DFT results

At the LDA level, a neutral In vacancy in Ni6InSn (P4/mmm) (32-atom cell) shows an electronic density of states near the Fermi level (within about 0.4 eV) of 1.246 states/eV per atom, a spin polarization near the Fermi level of -21.58 % and a largest atomic spin magnetic moment of 0.307 Bohr magnetons. At the HISS level, La-site Ba (BaLa) in LaPd4Se2 (P42/mnm) (sublattice concentration 1/4) shows an electronic density of states near the Fermi level (within about 0.4 eV) of 0.358 states/eV per atom. At the PBEsol level, Hf-site Ti (Ti_Hf) in HfNb3V2N6 (P3m1) (sublattice concentration 1/4) shows an electronic density of states near the Fermi level (within about 0.4 eV) of 0.348 states/eV per atom. At the r2SCAN level, Nb-site Ag (AgNb) in beta-Nb2C (P-31m) (sublattice concentration 1/18) shows an electronic density of states near the Fermi level (within about 0.4 eV) of 0.456 states/eV per atom.